First-principles data

bare Ru(0001) surface, reaction [C4H9S]* + Ru(tmm)(CO)3 → [C4H9S]Ru(tmm)(CO)2* + CO (Ru(tmm)(CO)3 = tricarbonyl(trimethylenemethane)ruthenium) at a full inhibitor layer of butanethiol (bound by BuSH → C4H9S* + ½ H2; 5.7 per nm²), less one molecule per cell,, 1.57 nm² cell, gas at 10 Pa / transition-state theory on rev-vdW-DF2//r2SCAN+rVV10 (remark: not checked against measurements; from a constrained structure, not a true saddle; the true top may be higher; with estimated vibrations) / log10 of the rate constant of the reaction from the adsorbed state in s⁻¹ (250 °C): -5.2
InGaZnO₄ in a low-density amorphous state at 5.53 g/cm³, In atom (with a share of the trapped electrons; neighbours O at 2.12, 2.26, 2.29 and 2.48 Å; nearest metal In at 2.89 Å; 1.85 Å from the defect) at an O vacancy (charge 0; the missing O was bonded to 2 In and 1 Ga; nearest metals In at 1.9 Å, In at 2.0 Å, Ga at 2.9 Å, Zn at 3.9 Å and Zn at 4.0 Å) / HSE06 ΔSCF on r2SCAN geometries (remark: not checked against measurements; a learned potential made the glass) / core-level In 3d binding-energy shift (relative to its element's mean in the defect-free film): -0.10 eV
α-quartz SiO2 (P3221), As on Si's site next to P on Si's site, charge +1, spin 1/2, about C1 symmetry, nucleus: Si with 4 O at 1.60 to 1.64 Å, 3.19 Å from the atom with the most spin / hybrid DFT (HSE06) (remark: this charge is never the stable one; the isotropic part lacks core polarization) / isotropic ²⁹Si hyperfine coupling a: -24.6 MHz / axial ²⁹Si hyperfine coupling b (A∥ = a + 2b): -1.87 MHz
amorphous TiO2, reaction Ti-O + HF → Ti-F + H-O of one molecule with one Ti-O bond, at one 1.78 Å bond picked for a low transition state, with the attacked Ti bonded to 5 O, and the leaving O to 2 Ti at an angle of 131° to the bond / r2SCAN+rVV10 (remark: a learned potential made the glass; other bonds change too; the attacked bond doesn't fully break; the energy may include a settling of the glass) / zero-point correction to the transition-state energy (relative to the free gas and the empty glass): -0.02 eV / zero-point correction to the reaction energy (from the free gas and the empty glass): 0.09 eV
tetragonal pentamolybdenum trisilicide (I4/mcm, No. 140), Mo-on-Si antisite, site of multiplicity 4 and symmetry 422 / r2SCAN + dilute-defect thermodynamics with r2SCAN vibrations (remark: not checked against measurements) / log10 of the equilibrium concentration per lattice site at 400 °C (stoichiometric crystal): -16.8 / log10 of the equilibrium concentration per lattice site at 400 °C (0.2 at.% excess Mo): -10.5 / log10 of the equilibrium concentration per lattice site at 400 °C (0.2 at.% excess Si): -24.1
inward diffusion of B at the Pt(111) surface, 2.1 B atoms/nm², from its most stable site up to 2.15 Å deep to that 2.15 to 4.3 Å deep / RPBE on rescaled rev-vdW-DF2 geometries (remark: not checked against measurements) / overall barrier (without zero-point energy): 1.90 eV
TiBr₄ + AlCl₃ → AlBrCl₃ + TiBr₃ reaction with all species adsorbed on Al-terminated Al₃Ti(110) / harmonic transition-state theory on RPBE//rev-vdW-DF2 (remark: the program warned about an electronic state; close to its periodic image, so may depend on the cell's size) / log10 of the forward rate constant in s⁻¹ (200 °C, per site at unit coverages): 1.2 / log10 of the forward rate constant in s⁻¹ (300 °C, per site at unit coverages): 3.3 / log10 of the forward rate constant in s⁻¹ (400 °C, per site at unit coverages): 4.7 / log10 of the backward rate constant in s⁻¹ (300 °C, per site at unit coverages): 7.9
bare TiN(100), reaction [C5H7O2]* + Zr(NMe2)4 → NMe2* + [C5H7O2]Zr(NMe2)3* (Zr(NMe2)4 = tetrakis(dimethylamido)zirconium) at a full inhibitor layer of acetylacetone (enol) (bound by Hacac → C5H7O2* + ½ H2; 3.4 per nm²), 1.78 nm² cell, gas at 10 Pa / transition-state theory on rev-vdW-DF2//r2SCAN+rVV10 (remark: not checked against measurements; from a constrained structure, not a true saddle; its electronic state is in doubt; with estimated vibrations) / Arrhenius activation energy of the reaction from the adsorbed state (250 °C): 4.16 eV / log10 of the rate constant of the reaction from the adsorbed state in s⁻¹ (250 °C): -32.6
Rh in place of one Co atom 0.7 Å below the Si-terminated CoSi2(111) surface / r2SCAN+rVV10 on rescaled rev-vdW-DF2 geometries (remark: the same calculation in rev-vdW-DF2 missed its lab check on pure metals; the thin clean slab is slightly more stable with its upper planes slid) / substitution energy (Rh taken from solid Rh, Co returned to ferromagnetic solid Co): -0.56 eV / segregation energy (from the like site 3.8 Å deep, negative if this site is favored): -0.40 eV
gas-phase dissociation Ge(OH)(acac)⁺ → Ge(acac) + OH⁺, acac: acetylacetonato / ωB97M-V//ωB97X-D3(BJ) (remark: not checked against measurements) / dissociation energy at 0 K: 9.38 eV
Ir(111), with a quarter layer of O in fcc hollows (2×2), Hf atom (bonded to 4 I, and to O and 2 Ir of the surface) of intact adsorbed HfI4, coverage 0.98 per nm² / r2SCAN ΔSCF on r2SCAN+rVV10 geometries (remark: its lab check passed, but had no case like this; partly dissociated, with a bond stretched by over 18%; its calibration, in a metal, may not carry over; at best metastable, as a reacted form is lower; a bond of the surface opens; less sure for a transition metal in a compound) / core-level Hf 4f7/2 binding energy (from the Fermi level, calibrated to one measured line): 15.12 eV
2H-MoS2 (P63/mmc) with V on 2% of the Mo sites (3.7×10²⁰ cm⁻³), bulk layered crystal, periodic array of neutral dopants, at the undoped r2SCAN+rVV10 lattice, no spin-orbit coupling / LAK on r2SCAN+rVV10 geometries (remark: the same calculation in HSE06 missed its lab check) / optical effective mass (undoped host with as many holes in rigid bands): 0.780 m_e / unscreened plasma energy (undoped host with as many holes in rigid bands): 0.808 eV
gas-phase negative ion formation via e⁻ + TaHCl → TaCl + H⁻ / B2GP-PLYP-D3(BJ)//ωB97X-D3(BJ) (remark: not checked against measurements; includes a large, rough spin-orbit shift; a ground state's spin is unsure; spin-contaminated) / thermochemical threshold energy at 0 K: 2.33 eV
the gas-phase abstraction Rh(C2H4)2(acac) + OH → Rh(CH3C(O)CHC(CH2)O)(C2H4)2 + H2O, acac: acetylacetonate / PW6B95-D3(BJ)//ωB97X-D3(BJ) (remark: the same calculation in ωB97M-V missed its lab check on transition metals' reaction enthalpies) / reaction enthalpy at 298 K: -98.8 kJ/mol
gaseous FeO2, name: iron dioxide / PBE0-D3(BJ)//ωB97X-D3(BJ) (remark: not checked against measurements; a ground state's spin is unsure; lacks the spin-orbit correction) / adiabatic ionization energy (the cation is rearranged): 9.43 eV
orthorhombic (Pca2_1) Hf₀.₅Zr₀.₅O₂(111) ferroelectric capacitor with Ru(0001) electrodes at zero bias, 6 cation planes thick, ordered alloy, at -1% biaxial strain, hcp Ru strained to fit the film, abrupt single-domain model, polarization counted from cubic fluorite / TASK on r2SCAN+rVV10 geometries (remark: the same calculation in r2SCAN+rVV10 missed its lab check; includes any change in the interface's bonding) / change in the electron barrier on polarization switching (pointing away from the electrode minus toward it): -0.25 eV
Ti on Si's site in a stack of amorphous SiO2 between Ru(0001) electrodes with 1.1 more O per nm², 2.6 Å from the electrode's outer plane at interface 1, at a site bonded to 4 O, 10.5×10¹³ per cm² / LAK (remark: one site in one model) / number of Bader electrons that the electrode gains from the defect: 0.00 / Bader charge of the Ti atom: 2.28 e
β-Si3N4(0001) with 6.0 NH2 and 6.0 NH per nm², etch step (*N)SiF3 + H2O(g) → *NH + SiF3(OH)(g) (H2O breaking the last Si-N back bond; once the site has reacted with 2 HF; the site also has a dative bond), 1.50 nm² cell / r2SCAN+rVV10 (remark: this method missed its lab check on barriers; the reference surface relaxed to a lower form) / activation barrier (from the adsorbed state): 1.11 eV / transition-state energy (relative to the separated reactants): 0.52 eV / reverse barrier (from the adsorbed products): 1.58 eV
ferroelectric lithium metaniobate (R3c, No. 161), interstitial Ta, with the pure elements as reservoirs / r2SCAN with HSE06 band edges (remark: a lower state may be missing; an unsure finite-size correction; the guest may have taken a host atom's site; not checked against measurements) / formation energy with Fermi level in mid gap: -6.75 eV / most stable charge with Fermi level in mid gap: 5 e
splitting of surface-bound SiClOC(CH₃)(CHC(CH₃)(O)) into acac* and SiCl* on the Ni/Si-terminated (111) facet of NiSi, acac: acetylacetonate / RPBE//rev-vdW-DF2 (remark: the barrier may be too low, as DFT didn't follow the whole path) / activation barrier from the adsorbed reactant: 0.40 eV
single Mo adatom on the W(110) surface alloy with 25 at.% Cu in the outermost layer / transition-state theory on RPBE with r2SCAN+rVV10's prefactor (remark: not checked against measurements; the added element's arrangement is assumed; the prefactor is assumed, and may be tenfold off) / rate per path of exchange with a surface atom (25 °C): 6e-05 s⁻¹ / rate per path of exchange with a surface atom (100 °C): 0.13 s⁻¹ / rate per path of exchange with a surface atom (250 °C): 800 s⁻¹ / rate per path of exchange with a surface atom (400 °C): 100000 s⁻¹
gas-phase ligand exchange Al(CH3CH(CH3)O)(CH3)2 + Zn(C2H5)2 → Al(C2H5)(CH3)2 + Zn(CH3CH(CH3)O)(C2H5) / ωB97X-D3(BJ) / reaction entropy at 298 K and 1 bar: 3.1 J/(mol K) / zero-point contribution to the reaction enthalpy: -2.1 kJ/mol
fluorinated monoclinic HfO2(-111), with 18.3 F per nm², F atom (bonded to 2 Hf of the surface) of reacted F2 (split into 2 × F (on Hf)), coverage 0.76 per nm² / HSE06 ΔSCF on r2SCAN+rVV10 geometries (remark: its lab check passed, but had no case like this; the surface is metastable, as it has a lower form; other products may be lower) / core-level F 1s binding energy (from the vacuum level of the adsorbate-free surface, calibrated to one measured line): 692.73 eV
splitting of cyclo[CH₂CH₂CHCHCH] into cyclopentadiene and atomic hydrogen on molybdenum (111) (all species adsorbed) / harmonic transition-state theory on r2SCAN+rVV10//rev-vdW-DF2 (remark: the same calculation in rev-vdW-DF2 missed its lab check on barriers) / log10 of the forward rate constant in s⁻¹ (200 °C): 11.7 / log10 of the forward rate constant in s⁻¹ (300 °C): 12.0 / log10 of the forward rate constant in s⁻¹ (400 °C): 12.2 / log10 of the backward rate constant in s⁻¹ (300 °C, per site at unit coverages): 7.7
diamond cubic Si (Fd-3m), B on Si's site next to interstitial Mn, charge 0, spin 2, about Cs symmetry, nucleus: Mn with 1 B at 2.25 Å and 9 Si at 2.41 to 2.81 Å, part of the defect and with the most spin / PBEsol on HSE06 geometries (remark: not checked against measurements) / quadrupole coupling eQVzz/h of ⁵⁵Mn: -22.7 MHz
*CH₃CH₂C → *CH₃CHC + *H on C54-TiSi₂(111) (Si-terminated) / optB88-vdW//rev-vdW-DF2 (remark: the same calculation in rev-vdW-DF2 missed its lab check) / activation barrier from the adsorbed reactant: 0.61 eV
amorphous mixed oxide of indium, gallium and zinc in the atomic proportions 4:2:3, O atom (bonded to 2 In and 1 Ga at 1.81 to 2.25 Å), defect-free, quenched sample 4 / DFT (r2SCAN) (remark: such values missed their lab check; a learned potential made the glass) / quadrupole coupling C_Q of ¹⁷O: 3.84 MHz / field-gradient asymmetry η: 0.70
reaction of SiH₂I₂ with HCl to form SiHClI₂ and H₂ in the gas phase / ωB97X-D3(BJ) / Si-H distance (reacting bond in the first reactant): 1.48 Å / Si-H Mayer bond order (reacting bond in the first reactant): 0.94 / Hirshfeld charge on the Si in the first reactant: 0.24 e / H-Cl distance (reacting bond in the second reactant): 1.28 Å / H-Cl Mayer bond order (reacting bond in the second reactant): 0.99
C (Fd-3m), ordered alloy with N on 1 of 16 C sites, neutral C15N cell of symmetry R3m, in shear on (111) along [11-2], other stresses relaxed / DFT (r2SCAN) (remark: the cell distorts with no load, and only one orientation of that was followed) / distance between the C-N neighbours that the load stretches most (at 8.8% shear strain): 1.528 Å / distance between the C-N neighbours that the load stretches most (at 9.6% shear strain): 1.570 Å
the reaction Al(CH2CHCH2)(CH3)* → Al(CH3)* + CH2CHCH2* on Al/Co-terminated CoAl(110) / r2SCAN+rVV10//rev-vdW-DF2 (remark: the same calculation in rev-vdW-DF2 missed its lab check; the slab's lower magnetic state isn't used) / activation barrier from the adsorbed reactant: 0.25 eV
free-standing α-Ga₂O₃(0001) slab (corundum, R3̄c) with 6 cation layers, indexed on a 5.0 × 5.0 × 13.4 Å cell, with 1 H2O taken up on each face per 22 Å² cell / PBEsol on r2SCAN+rVV10 geometries (remark: not checked against measurements; sensitive to the arrangement of H) / magnitude of the difference between its faces' vacuum levels: 0.01 eV
Si dangling bond back-bonded to two Si and one O near the Al₂O₃/Si(001) interface, 0.6 Å into the Si from interface 2, the lower (001) face of Si against Al2O3, total charge +1, reaction: Si-H + H on an anion → bare Si + H2 / r2SCAN + transition-state theory with a kT/h prefactor (remark: one path at one site in one model; the same calculation in HSE06 missed its lab check) / log10 of the zero-point-corrected reverse rate per second (at 125 °C): 7.6 / log10 of the zero-point-corrected reverse rate per second (at 400 °C): 10.0